{"compound": "amorphous InGaZnO4 quenched at 270 K/ps", "system": "In atom (bonded to 5 O at 2.06 to 2.22 Å), defect-free, quenched sample 2", "method": "r2SCAN with semicore states", "remark": "such values missed their lab check, which had only other elements; a learned potential made the glass", "QCC C_Q for In-115 [MHz]": 292}
{"compound": "hexane adsorbed on hydroxylated α-Al2O3(0001), with 15.3 bridging OH per nm²", "system": "coverage 0.73 per nm², intact", "method": "r2SCAN+rVV10", "E_def(surface) [eV]": 0.00, "adsorbate deformation energy [eV]": 0.01, "interaction energy of the deformed adsorbate and surface [eV]": -0.62, "E_c^nl contribution to E_ads [eV]": -0.39}
{"compound": "product complex of the gas-phase ligand exchange Co(tmeda)Cl2 + AlH3 → CoH(tmeda)Cl + AlH2Cl", "system": "quartet; tmeda: tetramethylethylenediamine", "method": "ωB97X-D3(BJ)", "total spin population on the atoms of the first reactant": 2.85}
{"compound": "freestanding (111)-oriented film of cubic HfO2 (P-43m, 5 cation layers thick)", "system": "with 4 H2O taken up on each face per 44 Å² cell", "method": "PBEsol on r2SCAN+rVV10 geometries", "remark": "the same calculation in r2SCAN+rVV10 missed its lab check; the film left that phase as it relaxed, and what it became depends on the search; the bare film was held to its symmetry", "reaction energy per H2O taken up by the bare film (negative if exothermic) [eV]": -1.146}